Computed values

Within N12, CaMgSc8Cd2Zn4 (space group P2/m) (remark: doubtful: it includes the strain energy of another functional's geometry) is found to have a ΔH$_f$ of -0.11 eV/atom.
Within DFT-HSE06, CdLi$_2$SiTe$_4$ (space group I$\bar{4}$2m, #121) (remark: doubtful: it includes the strain energy of another functional's geometry) is found to have a ΔH$_f$ of -0.63 eV/atom.
ordered Mg$_{0.2}$Cd$_{0.8}$Se$_{0.4}$Te$_{0.6}$ (space group R3m, #160) was studied in r2SCAN+D4 (remark: doubtful: it includes the strain energy of another functional's geometry), where its ΔH$_f$ equals -0.70 eV/atom.
Within BLYP, AuSb (space group P21/m) (remark: doubtful: it includes the strain energy of another functional's geometry) is found to have a ΔH$_f$ of 0.11 eV/atom.
Within WC, Nb$_2$Os$_3$Sn$_2$ (space group R3m, #160) (remark: doubtful: it includes the strain energy of another functional's geometry) is found to have a ΔH$_f$ of -0.03 eV/atom.
YHI$_2$ (space group P6$_3$/mmc, #194) was studied in HSE06+D3(BJ) (remark: doubtful: it includes the strain energy of another functional's geometry), where its ΔH$_f$ equals -1.66 eV/atom.
Within MACE-MPA-0+D3(BJ) (machine-learned potential), ordered Hf$_{0.5}$Zr$_{0.5}$O$_2$ (space group P2$_1$/c, #14) is found to have a ΔH$_f$ of -3.64 eV/atom.
Mg$_2$NiAg (space group Fm$\bar{3}$m, #225) was studied in RPA@r2SCAN, where its ΔH$_f$ equals -0.12 eV/atom.